Calculated properties

Calculations on the thermal ALD process for CoSi₂ with Co(CH₂CHCH₂)(CO)₃ as the first precursor and SiH₂I₂ as the second reactant on Si-terminated CoSi₂(111) (doses: 10 Pa for 2 s then 100 Pa for 10 s, with 5 s purges) with a mean-field microkinetic model on rev-vdW-DF2 (worse than guessing on published processes) (remark: this model missed its lab check; growth from the precursor alone may be false; the model has no sink for the precursor's carbon, so any that stays limits growth; unlimited, CVD-like growth from an endless supply of gas, off the film's composition, with solid C favoured) yield a net Co growth per cycle (300 °C) of 1.6 atoms/nm², a net Co growth per cycle (400 °C) of 15 atoms/nm² and a net Si growth per cycle (400 °C) of 1.7 atoms/nm². Calculations on Co thermal ALD on Co(0001) with Co(CO)₃(NO) as the precursor and O₂ as the co-reactant (doses: 10 Pa for 2 s then 100 Pa for 10 s, with 5 s purges) with a mean-field microkinetic model on optB88-vdW//rev-vdW-DF2 (worse than guessing on published processes) (remark: this model missed its lab check; the growth of metal is probably false, as such processes give oxides; the model has no sink for the precursor's carbon, so any that stays limits growth; no growth of Co, with solid Co3O4 favoured; that may be false, as this functional puts deposition too far uphill) yield a net Co growth per cycle (100 °C) of 0.00 atoms/nm².